Calculated properties

Crystal & Case & Theory & Remark & Result \\
\hline
amorphous SiO2 with 4.1×10¹⁴ OH/cm² & reaction O-H* + Ru(EtCp)2 → O-Ru(EtCp)* + EtCpH (Ru(EtCp)2 = bis(ethylcyclopentadienyl)ruthenium) at a full inhibitor layer of acetic acid (bound by AcOH + OH* → C2H3O2* + H2O; 3.4 per nm²), less one molecule per cell,, 1.45 nm² cell, gas at 10 Pa & transition-state theory on r2SCAN+rVV10 & not checked against measurements; one patch of a glass that a learned potential made; the slab has a lower form; with estimated vibrations & base-10 logarithm of the per-site net rate in s⁻¹ at 150 °C, assuming no competing reactions -19.8; base-10 logarithm of the per-site net rate in s⁻¹ at 250 °C, assuming no competing reactions -16.4; base-10 logarithm of the per-site net rate in s⁻¹ at 350 °C, assuming no competing reactions -14.2 \\
clean W(110) & reaction MoOCl4 → MoOCl3* + Cl* at a full inhibitor layer of (dimethylamino)trimethylsilane (bound by SiMe3(NMe2) → SiC5H14N* + ½ H2; 2.0 per nm²), 1.48 nm² cell, gas at 10 Pa & transition-state theory on optB88-vdW//r2SCAN+rVV10 & not checked against measurements; other bonds change too; the inhibitors move aside, over an unknown barrier; the product can fall back, so it assumes a further step that takes 1 s; with estimated vibrations & base-10 logarithm of the per-site net rate in s⁻¹ at 250 °C, assuming no competing reactions 0.7; base-10 logarithm of the per-site net rate in s⁻¹ at 400 °C, assuming no competing reactions 0.6; base-10 logarithm of the per-site net rate in s⁻¹ at 550 °C, assuming no competing reactions 0.5 \\
clean Ru(0001) & reaction Ru(tmm)(CO)3 → Ru(tmm)(CO)3* (between the inhibitors; Ru(tmm)(CO)3 = tricarbonyl(trimethylenemethane)ruthenium) at a full inhibitor layer of pivalic acid (bound by tBuCOOH → C5H9O2* + ½ H2; 3.8 per nm²), less one molecule per cell,, 1.57 nm² cell, gas at 10 Pa & transition-state theory on r2SCAN+rVV10 & not checked against measurements; from a constrained structure, not a true saddle; the inhibitors move aside, over an unknown barrier; the top may be a constrained point on the way into the layer; with estimated vibrations & base-10 logarithm of the per-site net rate in s⁻¹ at 150 °C, assuming no competing reactions -3.1; base-10 logarithm of the per-site net rate in s⁻¹ at 250 °C, assuming no competing reactions -2.8; base-10 logarithm of the per-site net rate in s⁻¹ at 350 °C, assuming no competing reactions -2.6 \\
a-Si3N4 with 4.3 NH2/nm² and 4.3 NH/nm² & reaction RuCpEt(CO)2 → RuC9H10O2* (in which the surface's Si-N bond parts; RuCpEt(CO)2 = dicarbonyl(cyclopentadienyl)(ethyl)ruthenium) at a full inhibitor layer of acetylacetone (enol) (bound by Hacac + NH2* → C5H7O2* + NH3; 3.4 per nm²), 1.16 nm² cell, gas at 10 Pa & transition-state theory on optB88-vdW//r2SCAN+rVV10 & not checked against measurements; from a constrained structure, not a true saddle; its edge-sharing tetrahedra may be unusually reactive; one patch of a glass that a learned potential made; the final products' energy is unknown; the slab has a lower form; with estimated vibrations & base-10 logarithm of the per-site net rate in s⁻¹ at 150 °C, assuming no competing reactions -57.5; base-10 logarithm of the per-site net rate in s⁻¹ at 250 °C, assuming no competing reactions -47.1; base-10 logarithm of the per-site net rate in s⁻¹ at 350 °C, assuming no competing reactions -39.9 \\